Calculations on TiGe in Cmcm with DFT (r2SCAN) yield a σ_abs/V for a small spherical nanoparticle in water at λ = 400–700 nm of 15 μm²/μm³ and a σ_abs/V for a small spherical nanoparticle in water at λ = 700–1350 nm of 5.2 μm²/μm³. With DFT (r2SCAN), we obtain for Co₂Ta₉S₆ in P6̄2m a Bader volume averaged over Co sites of 15.0 Å3, a Bader volume averaged over Ta sites of 14.7 Å3 and a Bader volume averaged over S sites of 22.0 Å3. With DFT (r2SCAN), we obtain for Th2Ni17-type Lu₂Fe₁₇ in P6₃/mmc a lutetium 5d occupation number per atom of 2.4, a Lu 5d-band center vs. EF (occupied states) of -2.27 eV, a lutetium 4f occupation number per atom of 14, a Lu 4f-band center vs. EF (occupied states) of -4.25 eV, an iron 3d occupation number per atom of 6.8 and a Fe 3d-band center vs. EF (occupied states) of -2.38 eV. With r2SCAN+rVV10, we obtain for MgHgTe2 in I-42d a bulk modulus B of 40 GPa. With r2SCAN + SOC, we obtain for NaSr₃TaO₆ in R3̄c a spin splitting of the valence band of 0.00 meV, a coefficient α of the SOC-induced valence-band spin splitting of 0.00 eV Å, a spin splitting of the conduction band of 0.00 meV and a spin-splitting parameter α of the conduction band of 0.00 eV Å. With DFT (r2SCAN), we obtain for Y₂HfN₃ in I4/mmm (remark: metallic, and in good metals electrons carry most of the heat) a Wiedemann–Franz electronic thermal conductivity at 300 K of 41 W/m·K, a bulk modulus divided by modulus of rigidity of 1.34, a compressional wave velocity of 6.93 km s⁻¹, a S-wave velocity VS of 4.24 km s⁻¹, an average speed of sound of 4.68 km s⁻¹, a Debye temperature θD of 586 K and a κph,min of 1.5 W/m·K. Calculations on MgHf₄Rh₅ in P4/mmm with DFT (r2SCAN) yield a Bader volume averaged over Mg sites of 5.6 Å3, a Bader volume averaged over Hf sites of 13.1 Å3 and a Bader volume averaged over Rh sites of 22.1 Å3. Calculations on Mg₆PdAg₅ in P2/m with DFT (r2SCAN) yield a width of the photon-energy range with hyperbolic dispersion of 0.00 eV and a mean interband ε″ (800–2500 nm) of 12. Calculations on TiNi₁₂Ga₃ in P4/mmm with DFT (r2SCAN) yield a DOS at EF of 0.60 per eV per atom. With DFT (r2SCAN), we obtain for Na₄MgH₆ in Cc an energy above the convex hull of 65 meV per atom, a cohesive energy of 2.05 eV per atom and a ρ_calc of 1.27 g/cm³. With DFT (r2SCAN), we obtain for Nb2Cr3B4 in P21/c an unscreened intraband plasma energy of 3.23 eV, a smallest eigenvalue of the unscreened plasma frequency tensor of 3.00 eV, a lowest volume plasmon energy Ep of 23.74 eV, a solar-weighted absorptance of an optically thick sample of 42 %, a T_lum (film thickness 10 nm) of 23 % and a width of the photon-energy range with hyperbolic dispersion of 0.00 eV. Calculations on Y₂Cu₂Zn in Immm with DFT (r2SCAN) yield a C11 of 113 GPa, a C12 of 69.1 GPa, a C13 of 69.6 GPa, a C22 of 91.6 GPa, a C23 of 65.0 GPa and a C33 of 104 GPa.